Calculated properties

Y2Ru2B2C [#12] / r2SCAN meta-GGA / shortest Ru–C bond length 1.89 Å / shortest Ru–B bond length 2.08 Å / shortest Y–C bond length 2.55 Å
Na2YGaI6 [R3] / r2SCAN+rVV10 / shortest Y–I bond length 3.02 Å / shortest Na–I bond length 3.13 Å / shortest Ga–I bond length 3.17 Å
V2Ni3Ru3 [Pmmm] / r2SCAN meta-GGA / smallest nickel–nickel separation d_min 2.51 Å / shortest V–Ru bond length 2.53 Å / shortest Ni–Ru bond length 2.55 Å
Cr6Rh5Pt [Immm] / r2SCAN meta-GGA / shortest Cr–Rh bond length 2.65 Å / shortest Cr–Pt bond length 2.69 Å